DFT results

* TiN(111) with NH adsorbed at full coverage in the would-be N positions of the next layer, tetrakis(tert-butoxo)hafnium adsorbed, 1.47 nm² surface unit cell: transition-state theory on r2SCAN+rVV10 (remark: not checked against measurements) Arrhenius activation energy of molecular desorption (250 °C) 0.96 eV, log10 of the prefactor of molecular desorption in s⁻¹ (250 °C) 19.9, log10 of the rate constant of molecular desorption in s⁻¹ (150 °C) 8.4, log10 of the rate constant of molecular desorption in s⁻¹ (250 °C) 10.6, log10 of the rate constant of molecular desorption in s⁻¹ (350 °C) 12.1, log10 of the rate constant of molecular desorption in s⁻¹ (450 °C) 13.1
* clean (0001) surface of ruthenium, tricarbonyl(trimethylenemethane)ruthenium adsorbed on a full inhibitor layer of diethyl disulfide (bound by Et2S2 → 2 C2H5S*; 2.5 per nm²), less one molecule per cell,, 1.57 nm² surface unit cell: transition-state theory on rev-vdW-DF2//r2SCAN+rVV10 (remark: not checked against measurements; with estimated vibrations) Arrhenius activation energy of molecular desorption (250 °C) 1.29 eV, log10 of the rate constant of molecular desorption in s⁻¹ (150 °C) 2.8, log10 of the rate constant of molecular desorption in s⁻¹ (250 °C) 5.8, log10 of the rate constant of molecular desorption in s⁻¹ (350 °C) 7.7
* clean (110) surface of tungsten, WF6 adsorbed on a full inhibitor layer of aniline (bound by aniline → C6H6N* + ½ H2; 2.7 per nm²), less one molecule per cell,, 1.48 nm² surface unit cell: transition-state theory on rev-vdW-DF2//r2SCAN+rVV10 (remark: not checked against measurements; with estimated vibrations) Arrhenius activation energy of molecular desorption (400 °C) 2.80 eV, log10 of the rate constant of molecular desorption in s⁻¹ (250 °C) -9.3, log10 of the rate constant of molecular desorption in s⁻¹ (400 °C) -3.3, log10 of the rate constant of molecular desorption in s⁻¹ (550 °C) 0.5
* clean (111) surface of copper, dicarbonyl(cyclopentadienyl)cobalt adsorbed on a full inhibitor layer of acetic acid (bound by AcOH → C2H3O2* + ½ H2; 6.7 per nm²), less one molecule per cell,, 1.48 nm² surface unit cell: transition-state theory on rev-vdW-DF2//r2SCAN+rVV10 (remark: not checked against measurements; with estimated vibrations) Arrhenius activation energy of molecular desorption (250 °C) 0.43 eV, log10 of the rate constant of molecular desorption in s⁻¹ (150 °C) 12.0, log10 of the rate constant of molecular desorption in s⁻¹ (250 °C) 13.0
* amorphous MoO3 with 4.1 OH per nm² (a model of molybdenum's native oxide), tetrakis(dimethylamido)hafnium adsorbed on a full inhibitor layer of pyridine (bound by pyridine → C5H4N* + H*; 2.0 per nm²), 1.46 nm² cell: transition-state theory on r2SCAN+rVV10 (remark: not checked against measurements; one patch of a glass that a learned potential made; with estimated vibrations) Arrhenius activation energy of molecular desorption (250 °C) 0.93 eV, log10 of the prefactor of molecular desorption in s⁻¹ (250 °C) 19.1, log10 of the rate constant of molecular desorption in s⁻¹ (150 °C) 8.0, log10 of the rate constant of molecular desorption in s⁻¹ (250 °C) 10.1, log10 of the rate constant of molecular desorption in s⁻¹ (350 °C) 11.6
* amorphous HfO₂ surface with an OH density of 6.7 nm⁻², tetrakis(dimethylamido)hafnium adsorbed on a full inhibitor layer of 1-hexyne (bound by BuCCH + OH* → C6H9* + H2O; 5.0 per nm²), 1.19 nm² surface unit cell: transition-state theory on r2SCAN+rVV10 (remark: not checked against measurements; one patch of a glass that a learned potential made; with estimated vibrations) Arrhenius activation energy of molecular desorption (250 °C) 0.68 eV, log10 of the prefactor of molecular desorption in s⁻¹ (250 °C) 19.1, log10 of the rate constant of molecular desorption in s⁻¹ (150 °C) 11.0, log10 of the rate constant of molecular desorption in s⁻¹ (250 °C) 12.6
* amorphous Al₂O₃ surface with an OH density of 7.2 nm⁻², MoO2Cl2 adsorbed on a full inhibitor layer of pinacolborane (bound by HBpin + H* → BC6H12O2* + H2; 2.7 per nm²), 1.11 nm² surface unit cell: transition-state theory on optB88-vdW//r2SCAN+rVV10 (remark: not checked against measurements; one patch of a glass that a learned potential made; the slab has a lower form; with estimated vibrations) Arrhenius activation energy of molecular desorption (400 °C) 0.62 eV, log10 of the rate constant of molecular desorption in s⁻¹ (250 °C) 10.4, log10 of the rate constant of molecular desorption in s⁻¹ (400 °C) 11.8, log10 of the rate constant of molecular desorption in s⁻¹ (550 °C) 12.6
* Si(100)-(2×1), with one NH2 and one H on each dimer, and every NH2 on the same side of the row, HfCl4 adsorbed on a full inhibitor layer of butanethiol (bound by BuSH + NH2* → C4H9S* + NH3; 3.4 per nm²), less one molecule per cell,, 1.18 nm² cell: transition-state theory on ωB97M-V//r2SCAN+rVV10 (remark: not checked against measurements; with estimated vibrations) Arrhenius activation energy of molecular desorption (250 °C) 1.57 eV, log10 of the rate constant of molecular desorption in s⁻¹ (150 °C) -0.5, log10 of the rate constant of molecular desorption in s⁻¹ (250 °C) 3.1, log10 of the rate constant of molecular desorption in s⁻¹ (350 °C) 5.5
* amorphous SiO2 with 4.1 OH per nm², MoO2Cl2 adsorbed on a full inhibitor layer of phenylphosphonic acid (bound by PhPO3H2 + OH* → PC6H6O3* + H2O; 3.4 per nm²), 1.45 nm² cell: transition-state theory on r2SCAN+rVV10 (remark: not checked against measurements; one patch of a glass that a learned potential made; the slab has a lower form; with estimated vibrations) Arrhenius activation energy of molecular desorption (400 °C) 1.02 eV, log10 of the prefactor of molecular desorption in s⁻¹ (400 °C) 17.9, log10 of the rate constant of molecular desorption in s⁻¹ (250 °C) 8.0, log10 of the rate constant of molecular desorption in s⁻¹ (400 °C) 10.3, log10 of the rate constant of molecular desorption in s⁻¹ (550 °C) 11.6
* clean (110) surface of molybdenum, MoCl5 adsorbed on a full inhibitor layer of (dimethylamino)dimethyl(3,3,3-trifluoropropyl)silane (bound by SiMe2(C2H4CF3)(NMe2) → SiC7H15NF3* + ½ H2; 2.0 per nm²), less one molecule per cell,, 1.54 nm² surface unit cell: transition-state theory on rev-vdW-DF2//r2SCAN+rVV10 (remark: not checked against measurements; its electronic state is in doubt; with estimated vibrations) Arrhenius activation energy of molecular desorption (400 °C) 6.20 eV, log10 of the rate constant of molecular desorption in s⁻¹ (250 °C) -41.7, log10 of the rate constant of molecular desorption in s⁻¹ (400 °C) -28.3, log10 of the rate constant of molecular desorption in s⁻¹ (550 °C) -19.9
* amorphous InGaZnO₄ surface with an OH density of 6.9 nm⁻², bis(cyclopentadienyl)ruthenium adsorbed, 1.16 nm² surface unit cell: transition-state theory on rev-vdW-DF2//r2SCAN+rVV10 (remark: not checked against measurements; one patch of a glass that a learned potential made; the slab has a lower form) Arrhenius activation energy of molecular desorption (250 °C) 0.73 eV, log10 of the rate constant of molecular desorption in s⁻¹ (150 °C) 7.8, log10 of the rate constant of molecular desorption in s⁻¹ (250 °C) 9.5, log10 of the rate constant of molecular desorption in s⁻¹ (350 °C) 10.6, log10 of the rate constant of molecular desorption in s⁻¹ (450 °C) 11.4
* bare TaN(100) (cubic, distorted), (cyclopentadienyl)trimethoxohafnium adsorbed, 1.54 nm² surface unit cell: transition-state theory on optB88-vdW//r2SCAN+rVV10 (remark: not checked against measurements; a structure isn't fully relaxed; its electronic state is in doubt; the ideal slab's distortion is peculiar to this cell) Arrhenius activation energy of molecular desorption (250 °C) 4.07 eV, log10 of the rate constant of molecular desorption in s⁻¹ (150 °C) -24.9, log10 of the rate constant of molecular desorption in s⁻¹ (250 °C) -15.7, log10 of the rate constant of molecular desorption in s⁻¹ (350 °C) -9.4, log10 of the rate constant of molecular desorption in s⁻¹ (450 °C) -4.9
* NH₂/NH-terminated amorphous Si₃N₄ (4.3 NH₂/nm², 4.3 NH/nm²), bis(ethylcyclopentadienyl)ruthenium adsorbed on a full inhibitor layer of (3-aminopropyl)triethoxysilane (bound by APTES → SiC9H22NO3* + H*; 1.7 per nm²), less one molecule per cell,, 1.16 nm² surface unit cell: transition-state theory on rev-vdW-DF2//r2SCAN+rVV10 (remark: not checked against measurements; one patch of a glass that a learned potential made; the slab has a lower form; with estimated vibrations) Arrhenius activation energy of molecular desorption (250 °C) 0.96 eV, log10 of the rate constant of molecular desorption in s⁻¹ (150 °C) 6.8, log10 of the rate constant of molecular desorption in s⁻¹ (250 °C) 9.0, log10 of the rate constant of molecular desorption in s⁻¹ (350 °C) 10.5